Ta$_2$N (space group P$\bar{3}$m1), randomly placed Ti atoms on Ta sites, concentration 18% on the tantalum sublattice, 12.1 per 100 sites overall; DFT-PBEsol; typical nearest-neighbour Ti–Ti separation: 2.97 Å; typical interatomic distance from titanium to the closest nitrogen atom: 2.09 Å; typical interatomic distance from titanium to the closest tantalum atom: 2.96 Å; typical nearest-neighbour N–N separation: 3.02 Å; typical interatomic distance from nitrogen to the closest tantalum atom: 2.15 Å; typical nearest-neighbour Ta–Ta separation: 2.93 Å
TiN (space group Fm$\bar{3}$m), randomly placed Ti vacancies, concentration 6% on the titanium sublattice, 2.9 per 100 sites overall; DFT-PBEsol; typical nearest-neighbour Ti–Ti separation: 2.91 Å; typical interatomic distance from titanium to the closest nitrogen atom: 2.06 Å; typical nearest-neighbour N–N separation: 2.92 Å
TaC (space group Fm$\bar{3}$m), randomly placed Ti atoms on Ta sites, concentration 6% on the tantalum sublattice, 2.9 per 100 sites overall; DFT-PBEsol; typical nearest-neighbour Ti–Ti separation: 4.71 Å; typical interatomic distance from titanium to the closest tantalum atom: 3.11 Å; typical interatomic distance from titanium to the closest carbon atom: 2.19 Å; typical nearest-neighbour Ta–Ta separation: 3.12 Å; typical interatomic distance from tantalum to the closest carbon atom: 2.21 Å; typical nearest-neighbour C–C separation: 3.13 Å
TiSi$_2$ (space group Cmcm), randomly placed Ti vacancies, concentration 18% on the titanium sublattice, 6.1 per 100 sites overall; DFT-PBEsol; typical nearest-neighbour Ti–Ti separation: 3.20 Å; typical interatomic distance from titanium to the closest silicon atom: 2.54 Å; typical nearest-neighbour Si–Si separation: 2.42 Å